1. Co2MnGe(100) surface in Fm-3m, no. 225, outermost layer MnGe, subsurface 2 Co: DFT-r2SCAN work function Φ 3.74 eV
2. Dy3Fe2Si3 in Cmcm, (021) surface, ending in Si over Dy: DFT-r2SCAN work function Φ 3.52 eV
3. scandium trialuminide (ScAl3) in P6_3/mmc, no. 194, (10-11)-oriented surface, outermost layer a half-occupied layer of Sc, subsurface a half-occupied layer of Al and 2 Al: DFT-r2SCAN work function Φ 4.08 eV
4. Zr5FeSb3(0001) surface in P6_3/mcm, no. 193, outermost layer ZrFe (out of Zr2Fe), subsurface Zr3Sb3: DFT-r2SCAN work function Φ 3.39 eV
5. WFeB in Pnma, (210) surface, ending in B over W: DFT-r2SCAN work function Φ 4.94 eV
6. LaPdSn in Pnma, (100) surface, ending in La over Sn: DFT-r2SCAN work function Φ 2.39 eV
7. half-Heusler MnIrSb(111) surface, outermost layer Mn, subsurface Ir: DFT-r2SCAN work function Φ 3.76 eV
8. YGe2(111) surface in Cmcm, no. 63, outermost layer a half-occupied layer of Ge, subsurface Ge: DFT-r2SCAN work function Φ 3.78 eV
9. Y2Co(10-1) surface in C2/m, no. 12, outermost layer Y, subsurface Y and Co: DFT-r2SCAN work function Φ 2.68 eV
10. Li2AgPb(100) surface in F-43m, no. 216, outermost layer a half-occupied layer of LiAg, subsurface LiPb: DFT-r2SCAN work function Φ 3.41 eV
11. HfZrMnRh(101) surface in P4mm, no. 99, outermost layer Zr, subsurface Rh: DFT-r2SCAN work function Φ 3.50 eV
12. SrZnSi(10-11) surface in P6_3/mmc, no. 194, outermost layer Zn, subsurface Si: DFT-r2SCAN work function Φ 3.66 eV